{"formula": "hexagonal close-packed strontium(101̄0) slab", "case": "3.6 Å thick film", "xc": "r2SCAN+D4", "electronic density of states near the Fermi level (within about 0.2 eV) [states/eV per atom]": 1.540}
{"formula": "Pt₂GeSi", "sg": "Pmc2₁, no. 26", "xc": "revPBE", "electronic density of states near the Fermi level (within about 0.2 eV) [states/eV per atom]": 0.223}
{"formula": "VPtSi", "sg": "F-43m", "xc": "RPBE", "electronic density of states near the Fermi level (within about 0.2 eV) [states/eV per atom]": 0.799, "average band velocity magnitude at E_F [10⁵ m/s]": 1.610, "spin polarisation in the vicinity of the Fermi level [%]": 99.90, "highest spin magnetic moment among all atomic sites [μ_B]": 1.135}
{"formula": "1T-palladium ditelluride(112̄0) slab", "case": "8.1 Å thick film", "xc": "r²SCAN", "remark": "doubtful", "electronic density of states near the Fermi level (within about 0.2 eV) [states/eV per atom]": 0.518}
{"formula": "HfTaSe₄", "sg": "C2/m, no. 12", "case": "2D form, 1 monolayer", "xc": "LDA", "electronic density of states near the Fermi level (within about 0.2 eV) [states/eV per atom]": 0.335}
{"formula": "Cu4Zn", "sg": "I4/m", "case": "(110) surface, 12.3 Å film", "xc": "rSCAN", "electronic density of states near the Fermi level (within about 0.2 eV) [states/eV per atom]": 0.302}
{"formula": "TiMoCo₂Si₂(100) slab", "sg": "Pmn2₁, no. 31", "case": "7.2 Å thick film", "xc": "PBE", "electronic density of states near the Fermi level (within about 0.2 eV) [states/eV per atom]": 0.979}
{"formula": "Ru₃Ga(100) slab", "sg": "I4/mmm, no. 139", "case": "3.7 Å thick film", "xc": "LDA", "electronic density of states near the Fermi level (within about 0.2 eV) [states/eV per atom]": 0.870}